Compound, Space group, Case, Method, Remark, Result
Ge2AsTe6, "C2/c, monoclinic", Se interstitial defect (Se_i), r²SCAN+rVV10, with one Te atom pushed out of its site, lattice volume expansion due to a single selenium interstitial 48.7 Å3
Al3O3N, "R-3m, rhombohedral", Se interstitial defect (Se_i), r2SCAN, -, lattice volume expansion due to a single selenium interstitial 24.8 Å3; ΔM_tot of the cell on adding one Se atom 0.00 Bohr magnetons